DFT (PBEsol) predicts that zinc blende GaN with Be on 12.5% of the cation sites and compensating vacancies on 4.17% of the N sites (stress-free, one quasi-random Ga42Be6N46 cell) (remark: not checked against measurements) has a relative energy (wurtzite phase = 0) of 32.5 meV per formula unit.
optB88-vdW//rev-vdW-DF2 predicts that cyclo[C(C(CH3)2)CHCHC(CH3)CHCH] adsorbed on Ru(10-11) (remark: the same calculation in rev-vdW-DF2 missed its lab check) has a ΔEf [CH4(g)/H2(g) reference] of 5.83 eV.
B3LYP-D4/C-PCM predicts that hydrolytic Ge–Si cleavage facilitated by aqueous F⁻ in a GeH2(SiH3)-SiH3 cluster representing SiGe (explicit solvation by 3 extra waters, 1 molar etchant, direct channel, not via an adduct) (remark: this method missed its lab check; rough, as its top isn't a saddle; ωB97M-V's barriers for Ge and SiGe are far above those from measured etch rates) has a Gibbs free energy increase at 25 °C between the two points that define the ωB97M-V barrier of 183.2 kJ mol⁻¹.
HSE06 (relaxed in HSE06) gives oxygen vacancy, low-density amorphous InGaZnO4, 5.24 g/cc (averaged across samples) (remark: a learned potential made the glass; not checked against measurements) a long-range Em from the lowest-energy site in the +2 charge state of 1.71 eV.
HISS gives interstitial H near the a-HfO2/a-InGaZnO4 interface (z = 1.0 Å into a-InGaZnO4 (z = 0 at interface 2), nearest bonded atoms 1 O at q = +1, 1 Hf and 2 Zn at q = -1) (remark: one site in one model; one charge is only metastable; the same calculation in HSE06 missed its lab check) a +1/-1 trap level above the valence band edge of amorphous InGaZnO4 of 4.65 eV.
r2SCAN+rVV10 gives germanium-site lanthanum (LaGe) in ordered GeSe0.75S0.25 (space group P-1, #2) (ordered alloy, Wyckoff position 2i with 1 S and 2 Se neighbors at an average distance of 2.53 Å) a nearest-neighbor La-S distance (charge state +1) of 2.94 angstrom and a displacement of La from the lattice site in charge state +1 of 0.66 angstrom.
LAK ΔSCF on r2SCAN geometries predicts that a hydroxyl's O at an O vacancy holding two H (charge +2) in amorphous In-Ga-Zn oxide (In:Ga:Zn = 2:1:1) (remark: a learned potential made the glass; some sites include a lasting rearrangement of the glass) has a dispersion (1 s.d.) of oxygen 1s core-level shifts among 7 sites of 0.39 eV.
optB88-vdW//rev-vdW-DF2 gives N adatoms on the Al-terminated (110) surface of γ-TiAl (surface cell area 1.37 nm²) (remark: not checked against measurements; the surface itself rearranges; lies above a mixture of thinner and denser layers in rev-vdW-DF2) an average formation energy per adsorbed species at 6.6 per square nanometre, relative to N2 in the gas phase of -1.86 eV and an average formation energy per adsorbed species at 8.8 per square nanometre, relative to N2 in the gas phase of -1.76 eV.